Simulation summary

According to rev-vdW-DF2, GeH3Cl in Cmc21 has an electron effective mass of 0.58 m_e.
At the HSE06 hybrid DFT level, Ga4Al3InAs6Sb2 in Cm (+1.2% uniaxial strain along [100]) shows an electron effective mass of 0.09 m_e.